1. As1 B1, thin film exposing the (110) face, about 12 Å thick, with antimony in place of the outermost arsenic: WC electronic DOS in a window of about ±0.2 eV centered on the Fermi energy 0.062 states/eV per atom
2. tetragonal Ga3 V5 (I-4m2, tetragonal), (100) slab, 5.5 Å thick film: r²SCAN+SOC electronic DOS in a window of about ±0.2 eV centered on the Fermi energy 1.014 states/eV per atom
3. MoAl4 (I4/m), (110) surface, 9.3 Å film: TM electronic DOS in a window of about ±0.2 eV centered on the Fermi energy 0.575 states/eV per atom
4. monoclinic Mo1 Nb2 Se6 (C2/m, monoclinic): r²SCAN+D3(BJ) (remark: doubtful: the k-mesh, or the interpolation on it, may be too coarse) electronic DOS in a window of about ±0.2 eV centered on the Fermi energy 0.285 states/eV per atom
5. tetragonal Cu3 Ni4 Zn1 (I4/mmm, tetragonal), (100) slab, 4.0 Å thick film: HSE06 hybrid DFT (remark: doubtful) electronic DOS in a window of about ±0.2 eV centered on the Fermi energy 0.207 states/eV per atom
6. rhombohedral Ag1 Pt4 (R-3m, rhombohedral), (10-11) slab, 4.8 Å thick film: DFT (PBEsol) electronic DOS in a window of about ±0.2 eV centered on the Fermi energy 1.315 states/eV per atom
7. tetragonal Co1 Fe3 Pt4 (P4/mmm, tetragonal), (110) slab, 5.7 Å thick film: WC electronic DOS in a window of about ±0.2 eV centered on the Fermi energy 1.134 states/eV per atom, spin polarization near the Fermi level -65.24 %, maximum site-projected spin moment 3.334 Bohr magnetons
8. PdAuCuSn2, (11-20) film, about 9 Å thick (on the ordered crystal's own axes), with Sb for the outermost Sn: DFT (PBEsol) electronic DOS in a window of about ±0.2 eV centered on the Fermi energy 0.376 states/eV per atom
9. orthorhombic Hf1 Zr2 (Cmcm, orthorhombic), (001) slab, 5.1 Å thick film: GAM electronic DOS in a window of about ±0.2 eV centered on the Fermi energy 1.716 states/eV per atom
10. monoclinic S1 Se5 Sn2 Ta1 (Cm, monoclinic): HSE12 electronic DOS in a window of about ±0.2 eV centered on the Fermi energy 0.144 states/eV per atom
11. hexagonal Al1 C2 Mn4 Sn1 (P-6m2, hexagonal), (11-20) slab, 4.4 Å thick film: DFT (PBEsol) (remark: not the ground state) electronic DOS in a window of about ±0.2 eV centered on the Fermi energy 0.786 states/eV per atom, spin polarization near the Fermi level -19.13 %, maximum site-projected spin moment 2.261 Bohr magnetons
12. monoclinic Ag2 Pt1 (P2/m, monoclinic), (100) slab, 6.9 Å thick film: HSE06 hybrid DFT electronic DOS in a window of about ±0.2 eV centered on the Fermi energy 0.366 states/eV per atom
13. TiSn2TaS8 (P2/m), sheet, 1 layer: DFT-LDA (remark: doubtful) electronic DOS in a window of about ±0.2 eV centered on the Fermi energy 0.193 states/eV per atom
14. orthorhombic Ir5 Rh1 (Amm2, orthorhombic): GAM electronic DOS in a window of about ±0.2 eV centered on the Fermi energy 1.347 states/eV per atom
15. monoclinic Bi1 Co1 Zr3 (P2$_1$/m, monoclinic), (010) slab, 7.9 Å thick film: r²SCAN+rVV10 electronic DOS in a window of about ±0.2 eV centered on the Fermi energy 0.897 states/eV per atom
16. cubic B1 Pd6 Zn2 (Fm-3m, cubic), (111) slab, 4.6 Å thick film: BEEF-vdW (remark: doubtful) electronic DOS in a window of about ±0.2 eV centered on the Fermi energy 0.430 states/eV per atom
17. Fe5 Pd2 Pt5, thin film exposing the (100) face, thickness ≈ 12 Å, indices referred to the ordered cell, Mn substituted for the outermost Fe: HSE06 hybrid DFT electronic DOS in a window of about ±0.2 eV centered on the Fermi energy 0.436 states/eV per atom, spin polarization near the Fermi level -35.09 %, maximum site-projected spin moment 4.355 Bohr magnetons
18. monoclinic Bi1 Mn1 Se3 (P2$_1$/m, monoclinic), (010) slab, 7.3 Å thick film: r2SCAN meta-GGA electronic DOS in a window of about ±0.2 eV centered on the Fermi energy 0.473 states/eV per atom, spin polarization near the Fermi level 31.31 %, maximum site-projected spin moment 3.841 Bohr magnetons
19. Co3Pd2Ni3 (R3m), (11-20) surface, 5.1 Å film: r2SCAN meta-GGA electronic DOS in a window of about ±0.2 eV centered on the Fermi energy 0.764 states/eV per atom, spin polarization near the Fermi level -62.01 %, maximum site-projected spin moment 2.137 Bohr magnetons
20. PdNiAuIn2 (P3m1): BLYP electronic DOS in a window of about ±0.2 eV centered on the Fermi energy 0.464 states/eV per atom
21. orthorhombic Mo1 Ta3 (Pmma, orthorhombic): DFT-LDA electronic DOS in a window of about ±0.2 eV centered on the Fermi energy 0.929 states/eV per atom
22. VSn2 (P6222): DFT (PBEsol) electronic DOS in a window of about ±0.2 eV centered on the Fermi energy 0.737 states/eV per atom, spin polarization near the Fermi level 28.07 %, maximum site-projected spin moment 0.474 Bohr magnetons
23. tetragonal Nb1 Si1 Y1 (P4/nmm, tetragonal), (100) slab, 9.9 Å thick film: r²SCAN+D3(BJ) electronic DOS in a window of about ±0.2 eV centered on the Fermi energy 0.974 states/eV per atom
24. orthorhombic Ge1 Hf1 Ni1 (Pnma, orthorhombic), (010) slab, 7.7 Å thick film: DFT (PBEsol) electronic DOS in a window of about ±0.2 eV centered on the Fermi energy 0.834 states/eV per atom
25. tetragonal Co1 Fe1 Ni1 (P4/mmm, tetragonal), (110) slab, 6.9 Å thick film: DFT (PBEsol) electronic DOS in a window of about ±0.2 eV centered on the Fermi energy 1.082 states/eV per atom, spin polarization near the Fermi level -61.10 %, maximum site-projected spin moment 2.866 Bohr magnetons
26. tetragonal Fe1 Zr3 (P4/mmm, tetragonal): MS-B86bl electronic DOS in a window of about ±0.2 eV centered on the Fermi energy 0.946 states/eV per atom, average Fermi velocity 3.588 10⁵ m/s, spin polarization near the Fermi level 3.15 %, maximum site-projected spin moment 1.197 Bohr magnetons
27. monoclinic Au2 Pd1 Sn4 (C2/m, monoclinic), (010) slab, 10.4 Å thick film: HSE12s electronic DOS in a window of about ±0.2 eV centered on the Fermi energy 0.378 states/eV per atom
28. ZrMo2Se4Te2 (Cm), sheet, 1 layer: rVV10 electronic DOS in a window of about ±0.2 eV centered on the Fermi energy 0.519 states/eV per atom
29. NbGe (P213), (001) surface, 12.7 Å film: r²SCAN+SOC electronic DOS in a window of about ±0.2 eV centered on the Fermi energy 0.468 states/eV per atom
30. HfTiMo2N4 (C2/m), (010) surface, 7.2 Å film: DFT (PBEsol) electronic DOS in a window of about ±0.2 eV centered on the Fermi energy 0.526 states/eV per atom
31. MnCo4 (I4/m), (101) surface, 8.7 Å film: HSE06 hybrid DFT electronic DOS in a window of about ±0.2 eV centered on the Fermi energy 0.163 states/eV per atom, spin polarization near the Fermi level 42.16 %, maximum site-projected spin moment 3.927 Bohr magnetons
32. tetragonal Ga2 Mo2 Ti1 (P4/mbm, tetragonal), (101) slab, 9.1 Å thick film: r²SCAN-L (remark: doubtful: the cells may differ in a second way, such as a distortion that only some of them made, so their differences needn't come from the stated change) electronic DOS in a window of about ±0.2 eV centered on the Fermi energy 0.625 states/eV per atom